{"compound": "Co1 Ge1 Ni1 Si3", "space_group": "R3m", "system": "Al atom occupying a Ni lattice site, site fraction 1/4", "method": "DFT-PBE", "substitution energy [eV]": 2.6}
{"compound": "As3 Ga4 P1", "space_group": "P-43m", "system": "Si atom occupying a P lattice site, site fraction 1/4", "method": "SCAN", "remark": "doubtful: it includes the strain energy of another functional's geometry", "substitution energy [eV]": 1.6}
{"compound": "Al2 B3 P5", "space_group": "Cm", "system": "Ge atom occupying a B lattice site (site 3 of 3), site fraction 1/9", "method": "DFT-PBEsol", "substitution energy [eV]": 1.0}
{"compound": "Zn2PBr", "space_group": "R3m", "system": "Si substituting for P, under +1% of biaxial strain in the (0001) plane (on the ordered crystal's own axes), 1 in 7", "method": "DFT-PBE", "substitution energy [eV]": 1.7}
{"compound": "Sn1 Te4 W1", "space_group": "P-6m2", "system": "In atom occupying a Sn lattice site, site fraction 1/4", "method": "optB88-vdW", "remark": "doubtful: it includes the strain energy of another functional's geometry", "substitution energy [eV]": -0.2}
{"compound": "LiHg3", "space_group": "P63/mmc", "system": "Cd substituting for Li, under +1.2% of biaxial strain in the (0001) plane, 1 in 6", "method": "DFT-PBEsol", "substitution energy [eV]": 1.0}
{"compound": "Sn3PtSe8", "space_group": "P2/m", "system": "Sb substituting for Sn (site 3 of 3), 1 in 6", "method": "DFT-PBEsol", "remark": "doubtful: it includes the strain energy of another functional's geometry", "substitution energy [eV]": 0.7}
{"compound": "Hf1 Si4 Ti1", "space_group": "F222", "system": "Zr atom occupying a Hf lattice site, site fraction 1/6", "method": "PET-OMAD-S (machine-learned potential)", "substitution energy [eV]": -0.1}
{"compound": "Pt", "system": "substitutional Pd, site fraction 1/27", "method": "AM05", "remark": "doubtful: it includes the strain energy of another functional's geometry", "substitution energy [eV]": -0.1}
{"compound": "Hf1 O8 Si2 Zr1", "space_group": "I-4", "system": "Cl atom occupying an O lattice site (site 1 of 2), site fraction 1/16", "method": "DFT-r2SCAN", "remark": "doubtful: it includes the strain energy of another functional's geometry", "substitution energy [eV]": 6.6}
{"compound": "Ba1 O6 Pb1 Ti2", "space_group": "I4mm", "system": "F atom occupying an O lattice site (next to 1 Ti), site fraction 1/18", "method": "AM05", "remark": "doubtful: it includes the strain energy of another functional's geometry", "substitution energy [eV]": -0.9}
{"compound": "Al1 In1 N3 Y1", "space_group": "P3m1", "system": "Ti atom occupying an Al lattice site, site fraction 1/9", "method": "DFT-r2SCAN", "substitution energy [eV]": -0.8}
{"compound": "Hf1 S4 Sn1", "space_group": "Imma", "system": "Sb atom occupying a Sn lattice site, site fraction 1/4", "method": "PET-OMat-S (machine-learned potential)", "substitution energy [eV]": 0.6}
{"compound": "Cd3 S3 Se2 Zn2", "space_group": "Cm", "system": "P atom occupying a S lattice site (next to 1 Cd and 3 Zn), site fraction 1/9", "method": "DFT-PBEsol", "substitution energy [eV]": 2.2}
{"compound": "NbSnS4", "space_group": "P-3m1", "system": "Br substituting for S (next to 3 Nb), 1 in 16", "method": "PBE+D3(BJ)", "substitution energy [eV]": -0.3}
{"compound": "InGaN2", "space_group": "Cm", "system": "C substituting for N (site 6 of 6), 1 in 18", "method": "PET-OMat-S (machine-learned potential)", "substitution energy [eV]": 2.7}